Calculations on a 3-atom Re cluster on Pt(111) (lowest form found, unreacted with the surface) with RPBE (remark: the same calculation in r2SCAN+rVV10 missed its lab check) yield a binding energy per atom against isolated adatoms (positive if bound) of 0.75 eV, an energy to detach one atom as an isolated adatom of 1.40 eV, an energy per atom relative to the bulk metal of 1.78 eV and a binding energy per atom against free atoms (positive if bound) of 5.27 eV.

Calculations on the reaction Si2Cl6* → SiCl2SiCl3* + Cl* on Si-terminated TaSi2(10-12) precovered with 6.5 CH3O per nm² (1.53 nm² cell) with harmonic transition-state theory on RPBE//rev-vdW-DF2 (remark: the surface itself rearranges; the barrier may be too low, as DFT didn't follow the whole path; may be too fast, as any rise to the separated fragments isn't counted; the reactant is unbound in this method, so this means little) yield a log10 of the forward rate constant in s⁻¹ (200 °C) of -6.2, a log10 of the forward rate constant in s⁻¹ (300 °C) of -2.8 and a log10 of the forward rate constant in s⁻¹ (400 °C) of -0.5.

With rev-vdW-DF2, we obtain for solid Tm(C2H12B2N)3(thf) (C2H12B2N has SMILES [BH3-][N+]([BH3-])(C)C) (molecular crystal, space group P21/c, Z = 4 in the primitive cell) (remark: this method missed its lab check on differences between like compounds; this functional's sublimation energies depend on the pseudopotentials) a sublimation enthalpy at 298 K of 156.0 kJ/mol.

With HSE06, we obtain for a near-interface Si dangling bond (3 × N back bonds) with OH added, Si₃N₄ on polar Al₀.₂₅Ga₀.₇₅N faces (depth 1.0 Å in a-Si₃N₄ from interface 2 with the N face (0001̄) of Al₀.₂₅Ga₀.₇₅N) (remark: one site in one model; shallow levels aren't counted; a lower structure may be missing) a stable charge across the gap of Al0.25Ga0.75N of 0.00 e.

Calculations on the etch step (*Ge)GeF3 + H(g) → *Ge• + GeHF3(g) (H• breaking the last Ge-Ge back bond; once the site has reacted with 2 F2) on mono-F-terminated Ge(110), one F per top-layer Ge (A = 1.36 nm² per surface cell) with transition-state theory on RPBE//r²SCAN+rVV10 (remark: r2SCAN+rVV10 missed its lab check on barriers; a barrierless path may exist; semilocal DFT tends to lower or remove radicals' barriers) yield a log10 of the rate of crossing the barrier in s⁻¹ (from the gas at 1 Torr, per free site, 25 °C) of -4.4, a log10 of the rate of crossing the barrier in s⁻¹ (from the gas at 1 Torr, per free site, 250 °C) of -0.3 and a log10 of the rate of crossing the barrier in s⁻¹ (from the gas at 1 Torr, per free site, 600 °C) of 1.9.

With PBEsol on HSE06 geometries, we obtain for an Y–S defect pair (YHf–SO) in monoclinic hafnia (P2₁/c) (charge 0, spin 1/2, on the O site with 3 Hf at a mean 2.08 Å, about C1 symmetry, nucleus: Hf with 6 O at 2.07 to 2.19 Å and 1 S at 2.46 Å, 2.46 Å from the atom with the most spin) (remark: this charge is never the stable one) a net spin on the atom (in its Voronoi cell) of 0.002 electrons.

Calculations on an N DB with two Si back bonds near the Si₄O₅N₂/(001) Si interface (3.7 Å into the amorphous Si4O5N2 from interface 2, total charge +1, reaction: N-H → bare N + H on a nearby anion) with r2SCAN (remark: one path at one site in one model; the products have a lower arrangement; a carrier stays in the bands, so the reacting atoms have another charge; not checked against measurements) yield a reverse barrier of 0.37 eV and a reaction energy (final less initial state) of 2.59 eV.

Calculations on m-ZrO₂ in P21/c co-substituted on the anion sublattice by N (3.12%) and Cl (3.12%) (no external stress, supercell composition Zr₃₂O₆₀N₂Cl₂) with r²SCAN+rVV10 yield an effective coordination number of Zr of 6.6, a mean bond length of Zr of 2.148 Å, an effective coordination number of O of 3.4, a mean bond length of O of 2.149 Å, an effective coordination number of N of 3.8 and a mean bond length of N of 2.105 Å.

Calculations on cadmium-doped InAlP₂ (P-4m2) containing 3.4×10²⁰ cm⁻³ of substitutional Cd_In (3.12% of that sublattice) (atomically ordered alloy, neutral dopants on a regular lattice, r2SCAN cell of the dopant-free crystal, SOC off) with LAK on r²SCAN geometries (remark: the same calculation in HSE06 missed its lab check) yield a calculated change in the band gap on doping (between the host-like band edges) of -0.048 eV.

Calculations on an O–Hf defect pair (ON–HfAl) in 2H-aluminum nitride (charge +1, spin 1/2, about C1 symmetry, nucleus: Al with 4 N at 1.88 to 1.90 Å, 5.28 Å from the atom with the most spin) with r²SCAN on HSE06 geometries (remark: the isotropic part lacks core polarization) yield an isotropic ²⁷Al hyperfine coupling a of 29.1 MHz and an axial ²⁷Al hyperfine coupling b (A∥ = a + 2b) of 1.52 MHz.

Calculations on one B atom on free-standing monolayer 1H-WSe₂ with a double Se vacancy spanning both faces at minimum separation (at the TS for diffusion through the layer) with r²SCAN+rVV10 (remark: bonds of the sheet break open) yield a calculated gap between the filled and empty levels at Γ (in a periodic sheet of 79 atoms) of 0.34 eV.

With PBE0-D3(BJ)/SMD//B3LYP-D4 with 12 explicit outer waters, we obtain for the aqueous equilibrium [Cu(H2O)6]²⁺ + C6H18N4 ⇌ [Cu(C6H18N4)(H2O)]²⁺ + 5 H2O (ligand, in any protonation state: triethylenetetramine) (remark: the same calculation in ωB97M-V/SMD missed its lab check; the method's mean absolute error on like measurements is 3.3 log units) a log10 of the binding constant at 25 °C of 30.2.